Computed values

crystal	symmetry	system	method	result	measured
H8 O8 Sn1 Sr2 (001)	P2$_1$/c	terminated by half a plane of O$_4$H$_2$, with 2 H beneath, from the bulk band edges	r²SCAN	IP 6.48 eV	-
F4 K2 O1 Te1 (001)	Cmcm	terminated by 2 F, with K$_2$TeO beneath, from the bulk band edges	HSE	conduction band minimum below the vacuum level 1.51 eV	-
Hf2CuSb3	P-4m2	-	r²SCAN	minimum Cu–Sb interatomic distance 2.76 Å; minimum Hf–Sb interatomic distance 2.92 Å	-
ε-tantalum nitride (11$\bar{2}$0)	P$\bar{6}$2m	terminated by 3 Ta, with N beneath	r²SCAN	E$_{vac}$ − E$_F$ 4.31 eV	TaN (phase not stated): work function = 4.3 eV (film, approximate, gate metal)
rock-salt SrSe	Fm-3m	(100) surface, ending in SrSe over SrSe	r²SCAN+rVV10	isotropic surface stress f (tensile positive) 0.8 N/m	-
GaP0.969N0.031	F-43m	random alloy	r²SCAN	average Ga–P bond length 2.36 Å; average Ga–N bond length 2.05 Å	-
Fe1 Sb1 Se1	P2$_1$/c	substitutional F impurity at the Se site	r²SCAN with HSE06 band edges	unpaired-electron count n$_{unp}$ at a net charge of +1 0.00; unpaired-electron count n$_{unp}$ at a net charge of 0 1; unpaired-electron count n$_{unp}$ at a net charge of -1 2	-
F6 Sn1 Sr1	Fm$\bar{3}$m	substitutional Sb impurity at the Sn site	r²SCAN with HSE06 band edges	ε(+/0) − E$_v$ 5.56 eV; donor ionization energy (+/0) 2.54 eV; acceptor ionization energy (0/−) 5.96 eV; E$_c$ − ε(0/−) 2.14 eV	-